When Mg₈Pd₂Sn (C2/m) is calculated with r2SCAN, the imaginary part of the dielectric constant due to interband transitions at 3 eV is 5.6 and the imaginary part of the dielectric constant due to interband transitions at 5 eV is 2.5.
When CuPPd₅ (P4/mmm) is calculated with r2SCAN, the imaginary part of the dielectric constant due to interband transitions at 0.5 eV is 47, the imaginary part of the dielectric constant due to interband transitions at 0.75 eV is 40, the imaginary part of the dielectric constant due to interband transitions at 1 eV is 35, the imaginary part of the dielectric constant due to interband transitions at 1.25 eV is 35, the imaginary part of the dielectric constant due to interband transitions at 1.5 eV is 25 and the imaginary part of the dielectric constant due to interband transitions at 2 eV is 15.
We ran r2SCAN on Ba₃Bi₂In₉ (Immm) and found that its imaginary part of the dielectric constant due to interband transitions at 3 eV is 14 and its imaginary part of the dielectric constant due to interband transitions at 5 eV is 4.2.
We ran r2SCAN on LaYRhCu (Amm2) and found that its imaginary part of the dielectric constant due to interband transitions at 0.5 eV is 61, its imaginary part of the dielectric constant due to interband transitions at 0.75 eV is 49, its imaginary part of the dielectric constant due to interband transitions at 1 eV is 30, its imaginary part of the dielectric constant due to interband transitions at 1.25 eV is 21, its imaginary part of the dielectric constant due to interband transitions at 1.5 eV is 19 and its imaginary part of the dielectric constant due to interband transitions at 2 eV is 18.